[r2SCAN] FeSi-type ZrSb, (111) face, terminated by a half layer of Sb, with Zr beneath and, on the other side, terminated by a half layer of Sb, with 3 Zr beneath: mean surface energy = 1.32 J/m², mean tensile surface stress averaged over directions = 0.9 N/m
[r2SCAN] HgCuAgSiSe4 in I-4, (103) face, Se-terminated, with Si beneath and, on the other side, Ag-terminated, with Se beneath: mean surface energy = 0.33 J/m², mean tensile surface stress averaged over directions = 0.5 N/m
[r2SCAN] Nb2HfC2 in Immm, (001) face, C-terminated, with Nb beneath and, on the other side, Hf-terminated, with C beneath: mean surface energy = 2.93 J/m², mean tensile surface stress averaged over directions = 0.0 N/m
[r2SCAN] Pd9Zr5P7 in Amm2, (102) face, PdP-terminated, with 2 P beneath and, on the other side, Pd2P4-terminated, with 2 Zr beneath: mean surface energy = 1.28 J/m², mean tensile surface stress averaged over directions = 2.4 N/m